LAK on r2SCAN geometries predicts that an O atom (neighbours Ga at 1.90 Å (which has 4 O), Ga at 1.96 Å (3 O), Ga at 1.99 Å (4 O); 2.03 Å from the defect) at an O vacancy (charge 0; the missing O was bonded to 2 Ga and 1 Zn; nearest metals Ga at 1.7 Å, Ga at 1.8 Å, Zn at 1.9 Å, Zn at 2.9 Å and Zn at 3.6 Å) in amorphous InGaZnO4 of low density (5.24 g/cm³) (remark: such values missed their lab check; a learned potential made the glass; the sign means little, as η is near 1) has an electric quadrupole coupling constant C_Q of the O-17 nucleus of -5.72 MHz and an EFG asymmetry parameter η of 0.87. PBEsol on r2SCAN+rVV10 geometries predicts that a freestanding (001)-oriented ZrO2 thin film 2 cation layers thick, cut from the ferroelectric orthorhombic Pca2_1 phase (polar axis c, 1×2 cell, with 1 × (O²⁻ added on the positive face and O²⁻ taken off on the negative face) per 53 Å² cell, faces named by its polarization as cut) (remark: not checked against measurements; the film left that phase as it relaxed, and what it became depends on the search) has a slab energy in excess of the bulk crystal divided by the total area of both surfaces of 1.279 J m⁻², an E − E(bulk monoclinic P21/c) of 1117.8 meV per cation and an electron potential energy in vacuum outside the positive polar surface minus that outside the negative one of 0.27 eV. PBE0-D3(BJ) gives the gas-phase reaction SnCl2(OMe2) → SnCl2 + Me2O a R(Sn-O_LG) in the reactant, LG = leaving group of 2.381 angstrom, a total Wiberg-Mayer bond order to the dissociating ligand of 0.29, a relaxed force constant of the dissociating bond of 49 N/m, an atoms-in-molecules (AIM) charge on the leaving ligand in the reactant of 0.05 e and an electronic dissociation energy to unrelaxed fragments of 79 kJ mol⁻¹. r2SCAN gives HfO2:Sn (Pca2₁, Sn on 12.5% of cation sites) (stress-free, one quasi-random Hf28Sn4O64 cell, single domain, axis 1 the long one and 3 along the polarization as counted from fluorite) (remark: not checked against measurements) a piezo coefficient d33 of -3.8 pm/V, a piezo coefficient d31 of -12.2 pm/V, a piezo coefficient d32 of -0.7 pm/V, a piezo coefficient d15 of -7.0 pm/V, a piezo coefficient d24 of 3.8 pm/V and a piezoelectric strain coefficient d33,f of a laterally clamped film, along c of -5.64 pm/V. HSE06 on r2SCAN geometries predicts that a Zn atom (bonded to 4 O; 3.49 Å from the defect) at an O vacancy (charge 0; the missing O was bonded to 2 Ga and 1 Zn; nearest metals Zn at 1.5 Å, Ga at 1.6 Å, Ga at 2.3 Å, Ga at 2.5 Å and Ga at 3.4 Å) in non-crystalline In–Ga–Zn oxide with [In]:[Ga]:[Zn] = 2:1:1 (remark: such values missed their lab check; a learned potential made the glass; the sign means little, as η is near 1) has a QCC C_Q for Zn-67 of 6.0 MHz. ωB97X-D3(BJ) predicts that gaseous AlHFCl (name: chlorofluorohydridoaluminium) has a vibrational zero-point energy of 0.298 eV. optB88-vdW//rev-vdW-DF2 predicts that the reaction Al(C2H5)3Cl* + Ti(N(CH3)2)2Cl* → Ti(N(CH3)2)2(C2H5)Cl* + Al(C2H5)2Cl* on Al-terminated γ-TiAl(110) (remark: the same calculation in rev-vdW-DF2 missed its lab check; DFT didn't follow the whole path) has a reaction barrier referenced to the separately adsorbed reactants of 1.21 eV. r2SCAN+SOC gives RhGa3 in P42/mnm (r2SCAN structure) a G/A (ballistic) across (001) of 0.159 ×10¹⁵ S/m², a G/A (ballistic) across (100) of 0.102 ×10¹⁵ S/m², a G/A (ballistic) across (110) of 0.103 ×10¹⁵ S/m², a G/A (ballistic) across (101) of 0.133 ×10¹⁵ S/m² and a G/A (ballistic) across (111) of 0.126 ×10¹⁵ S/m². r2SCAN gives an ordered alloy with Si on 1 of 8 Ga sites in GaAs in F-43m (neutral Ga7SiAs8 cell of symmetry F-43m, in tension along [111], other stresses relaxed) an E_strain at tensile strain ε = 1% of 0.5 meV atom⁻¹, an E_strain at tensile strain ε = 2.5% of 3.3 meV atom⁻¹, an E_strain at tensile strain ε = 5% of 15.2 meV atom⁻¹, an E_strain at tensile strain ε = 7.5% of 35.3 meV atom⁻¹, an E_strain at tensile strain ε = 10% of 62.8 meV atom⁻¹ and an E_strain at tensile strain ε = 12.5% of 96.5 meV atom⁻¹. transition-state theory on optB88-vdW//r2SCAN+rVV10 predicts that the reaction O-H* + Hf(NMe2)4 → O-Hf(NMe2)3* + HNMe2 (Hf(NMe2)4 = tetrakis(dimethylamido)hafnium) at a full inhibitor layer of aniline (bound by aniline + OH* → C6H6N* + H2O; 2.7 per nm²), less one molecule per cell, on non-crystalline TiO2 with 4.1 surface OH groups per square nanometer (1.46 nm² cell, gas at 10 Pa) (remark: not checked against measurements; from a constrained structure, not a true saddle; one patch of a glass that a learned potential made; the separated products may be too high; with estimated vibrations) has a log10 of the net rate per site in s⁻¹ at 150 °C, for this reaction in the absence of competing ones of 4.1, a log10 of the net rate per site in s⁻¹ at 250 °C, for this reaction in the absence of competing ones of 4.1 and a log10 of the net rate per site in s⁻¹ at 350 °C, for this reaction in the absence of competing ones of 4.0. one-shot HSE06 on r2SCAN+rVV10 orbitals and geometries gives a free-standing (101) film of 8 cation layers cut from polar orthorhombic (Pca21) HfO2 (polar axis c, with 1 NH3 taken up on each face per 36 Å² cell) (remark: not checked against measurements; includes the effect of the field from its faces' net charge; it may have no barrier to the lower form; only metastable) a surface excess energy per unit area relative to the parent crystal and gaseous NH3 at 0 K, averaged over both sides of 1.193 J m⁻², an E_form from bulk monoclinic P21/c and free molecular NH3 at 0 K of 410.7 meV per cation and a total-energy change on adsorption per NH3 added to the pristine slab (negative if stabilizing) of -1.677 eV. r2SCAN predicts that As1 Pt5 Zn1 in No. 123 (r2SCAN structure) has a product of bulk resistivity and electron mean free path for current along a, with constant mean free path of 14.7 ×10⁻¹⁶ Ω m², a c-axis ρ₀λ figure of merit in the constant-mean-free-path approximation of 15.0 ×10⁻¹⁶ Ω m² and a ρ_0λ from the directionally averaged conductivity in the constant-mean-free-path approximation of 14.8 ×10⁻¹⁶ Ω m². r2SCAN+rVV10//rev-vdW-DF2 predicts that the gas-to-solid reaction forming one WSi2(s) from WCl6(g) and 5 SiH4(g), with 3 SiCl2(g) and 10 H2(g) as by-products (remark: this method missed its lab check, putting depositions too far uphill) has an electronic energy of reaction of 0.05 eV, a ΔG at 200 °C with each gas at 1 bar of -4.55 eV, a ΔG at 300 °C with each gas at 1 bar of -5.41 eV and a ΔG at 400 °C with each gas at 1 bar of -6.29 eV. r2SCAN predicts that an In atom (bonded to 6 O at 2.09 to 2.32 Å) in non-crystalline In–Ga–Zn oxide with [In]:[Ga]:[Zn] = 2:1:2 (defect-free, quenched sample 2) (remark: such values missed their lab check, which had only other elements; a learned potential made the glass) has a ¹¹⁵In NQCC (C_Q) of 174 MHz and an EFG asymmetry parameter η of 0.25. BEEF-vdW on rev-vdW-DF2 geometries gives an ordered monolayer of the aminosilane C16H21NSi (O-H* + R-SiMe2(NMe2) → O-SiMe2R* + HNMe2, R = biphenyl-4-yl) on hydroxyl-terminated α-Al2O3(0001) (bridging OH, 15.3 nm⁻²) (2.04 molecules per nm², 2 per cell) (remark: not checked against measurements) an energy of reaction per attached molecule starting from the unfunctionalised substrate and the gas (negative if downhill) of -0.50 eV. r2SCAN gives an O atom (bonded to 3 In; 3.16 Å from the defect) at an O vacancy (charge 0; the missing O was bonded to 3 In; nearest metals In at 1.9 Å, In at 2.5 Å, In at 2.5 Å, In at 3.1 Å and In at 3.3 Å) in a-In-Zn-O (cation ratio In:Zn = 5:1) (remark: not checked against measurements; a learned potential made the glass; it may ionize in a larger cell; with the core hole its sign may differ) an O 1s binding energy shift without final-state effects, relative to the O average in the defect-free film of -0.34 eV and an O 1s binding energy shift without final-state effects, relative to the same atom in the absence of the defect of 0.09 eV. r2SCAN+SOC + Boltzmann transport with a constant mean free path predicts that cubic Laves phase SrPd2 in No. 227 (r2SCAN structure) (remark: not checked against measurements) has a three-axis-averaged transverse orbital Δρ/ρ(0) at Bℓ = 100 T nm (ℓ the mean free path) of 1.3 %, a three-axis-averaged transverse orbital Δρ/ρ(0) at Bℓ = 1000 T nm (ℓ the mean free path) of 62 %, a longitudinal orbital MR ratio [ρ(B) − ρ(0)]/ρ(0) at Bℓ = 100 T nm, three-axis mean of 0.35 % and a longitudinal orbital MR ratio [ρ(B) − ρ(0)]/ρ(0) at Bℓ = 1000 T nm, three-axis mean of 7.7 %. non-spin-polarized r2SCAN+rVV10//rev-vdW-DF2 in VASP gives the formation of CH3* and SiF* from SiFCH3* on PtSi(011) (remark: the same calculation in rev-vdW-DF2 missed its lab check; these minima needn't be the lowest) a forward energy barrier measured from the nearest reactant-side minimum along the reaction path of 1.125 eV and an E_a,rev from the local minimum directly following the TS of 1.661 eV. HSE06-D3//r2SCAN+rVV10 gives Zr(NEtMe)4 adsorbed on a free monolayer of MoS2 (coverage 0.72 per nm², intact) (remark: not checked against measurements) an E_ads (negative for stable adsorption) of -1.32 eV. r2SCAN+SOC predicts that Cu1 La1 Sn1 in No. 194 (r2SCAN structure) has a product of bulk resistivity and electron mean free path for current along a, with constant mean free path of 50.9 ×10⁻¹⁶ Ω m², a c-axis ρ₀λ figure of merit in the constant-mean-free-path approximation of 148 ×10⁻¹⁶ Ω m² and a ρ_0λ from the directionally averaged conductivity in the constant-mean-free-path approximation of 65.2 ×10⁻¹⁶ Ω m². r2SCAN+rVV10 gives a C atom (in C5H9N2, which has no bond to the surface; bonded to 3 H and N; C-N 1.45 Å) of reacted 1,3-dimethylimidazol-2-ylidene (turned into C5H9N2 (with H from the slab, with no bond to the surface)) on Si(100)-(2×1) slab with one OH at the same end of every dimer in a row and one H at the opposite end (coverage 0.85 per nm²) (remark: other products may be lower) a C–H bond length of 1.09 angstrom and a height relative to the topmost heavy atom of the surface before adsorption of 2.2 angstrom. HSE06 ΔSCF on r2SCAN geometries gives an O atom (of a hydroxyl; neighbours Zn at 1.99 Å (which has 4 O), Zn at 2.03 Å (5 O); H at 0.969 Å; 0.97 Å from the defect) at interstitial H (charge -1; as a hydroxyl; nearest metals Zn at 2.4 Å, Zn at 2.4 Å, Ga at 3.1 Å, In at 3.4 Å and Ga at 3.4 Å) in non-crystalline In–Ga–Zn oxide with [In]:[Ga]:[Zn] = 1:1:4 (remark: a learned potential made the glass; metals trap two of the electrons, and in HSE06 such forms are almost never as stable as charge +1; without the cell's charged background, about 0.2 eV higher per unit of positive charge) an O 1s core-level binding energy shift relative to the O average in the defect-free film of 0.58 eV. r2SCAN+rVV10 gives a Si dangling bond (backed by two Si and one Ge) near the interface of SiO2 on Si0.75Ge0.25(110) strained to Si (0.8 Å into the Si0.75Ge0.25 from interface 2, total charge 0, reaction: Si• + H2 → Si-H + H) (remark: one path at one site in one model; the released atom ends up bonded, not free; the same calculation in HSE06 missed its lab check) an activation energy of the forward reaction of 0.97 eV, a reverse energy barrier of 0.31 eV and an energy difference between final and initial states, E_f − E_i of 0.66 eV. ωB97M-V//ωB97X-D3(BJ) gives gaseous RuCp(CO) (name: carbonyl(cyclopentadienyl)ruthenium) a Ru 4d character of the excess-electron orbital in the relaxed anion of 36 %, a Ru 5s character of the excess-electron orbital in the relaxed anion of 33 %, a C 2p character of the excess-electron orbital in the relaxed anion of 22 %, an added-electron orbital character not attributable to occupied free-atom shells (geometry-optimized anion) of 5 % and an rms radius of the anion orbital holding the extra electron after geometry relaxation of 2.0 angstrom.